{"compound": "ordered Ta0.5Nb0.5Mo3", "space_group": "Amm2", "method": "r2SCAN meta-GGA", "bulk resistivity at room temperature [μΩ·cm]": 5.0}
{"compound": "PdRhSc2", "space_group": "P4/mmm", "method": "PET-OMAD-S (machine-learned potential)", "V/N [Å3/atom]": 16.8}
{"compound": "P3PbSbSn2Zn", "space_group": "P1", "method": "SOGGA11-X", "calculated minimum vertical band gap [eV]": 2.532}
{"compound": "B2BaGeO6", "space_group": "R-3", "system": "+1.5% uniaxial strain along [0001]", "method": "r2SCAN+D3(BJ)", "lowest zone-centre optic mode frequency (negative when imaginary) [1/cm]": 104.5, "mean electronic dielectric constant ε∞": 3.093, "long-wavelength index of refraction (isotropic average)": 1.759, "optical birefringence (extraordinary minus ordinary)": -0.084}
{"compound": "AgAuF8Na2", "space_group": "Fmmm", "method": "DFT-LDA", "remark": "doubtful: it includes the strain energy of another functional's geometry", "energy of mixing ΔE_mix (reference states: NaAgF4 and NaAuF4, both in space group I4/mcm) [meV atom⁻¹]": 1.194}
{"compound": "Mo2TaV", "space_group": "Cmmm", "method": "PET-OMat-S (machine-learned potential)", "remark": "without LO-TO splitting", "maximum zone-center phonon frequency (no LO-TO splitting) [1/cm]": 254}
{"compound": "BrCl4I3", "space_group": "Pm", "method": "HSE06+D3(BJ)", "heat of formation [eV/atom]": -0.36}
{"compound": "S4Te2Ti3", "space_group": "P3m1", "method": "HSE06+D3(BJ)", "density of states within about 0.2 eV of the Fermi energy [states/eV per atom]": 0.244, "VRH shear modulus G [GPa]": 33.50, "E_Hill [GPa]": 80.93, "C11 [GPa]": 126.8, "C12 [GPa]": 27.58, "C13 [GPa]": 15.95}
{"compound": "ordered In0.25Ga0.75As", "space_group": "Pmm2", "system": "+1% biaxial strain in the (010) plane", "method": "PET-OMAD-S (machine-learned potential)", "remark": "without LO-TO splitting", "maximum zone-center phonon frequency (no LO-TO splitting) [1/cm]": 251}
{"compound": "Al2InN3", "space_group": "P3m1", "system": "+1.5% uniaxial strain along [0001]", "method": "DD-RSH-CAM", "calculated minimum vertical band gap [eV]": 2.484}
{"compound": "Mg4P6SSb12", "space_group": "I-43m", "method": "DFT-LDA", "V/N [Å3/atom]": 31.6}
{"compound": "O6Sc2TiZn", "space_group": "R-3", "method": "SevenNet-0 (machine-learned potential)", "C44 [GPa]": 54.66, "polycrystalline Poisson's ratio ν (Hill average)": 0.313, "speed of sound (longitudinal, polycrystalline) [km/s]": 7.205, "polycrystalline shear wave velocity [km/s]": 3.760, "Debye characteristic temperature from elastic data [K]": 553.7}